Simulation summary

HfPtTi2S8 [P3m1] by rVV10 → G_Hill 27.44 GPa, Young's modulus E in the Hill approximation 67.96 GPa, elastic constant C11 144.4 GPa, elastic constant C12 35.25 GPa, elastic constant C13 15.56 GPa, elastic constant C33 42.10 GPa
CaCdOTe [P6_3mc] by MACE-MPA-0+D3(BJ) (machine-learned potential) → G_Hill 22.10 GPa, Young's modulus E in the Hill approximation 58.23 GPa, elastic constant C11 78.35 GPa, elastic constant C12 38.09 GPa, elastic constant C13 40.11 GPa, elastic constant C33 85.93 GPa
CdSiPBi [I212121] by PET-OMat-S (machine-learned potential) → G_Hill 20.13 GPa, Young's modulus E in the Hill approximation 52.81 GPa, largest normal-mode wavenumber at the simulation cell's Brillouin-zone center 393.4 cm⁻¹, νH 0.312, speed of sound (longitudinal, polycrystalline) 3.586 km/s, speed of sound (shear waves, polycrystal) 1.876 km/s
MgSiF6 (magnesium hexafluorosilicate) [R-3] by DFT-PBEsol → G_Hill 38.61 GPa, Young's modulus E in the Hill approximation 77.98 GPa, elastic constant C11 69.31 GPa, elastic constant C12 -24.04 GPa, elastic constant C13 20.34 GPa